First-principles data

gaseous ZnMeCl, name: chloro(methyl)zinc
functional: ωB97M-V//ωB97X-D3(BJ)
positive-ion energy change on relaxing from the neutral's geometry: -0.59 eV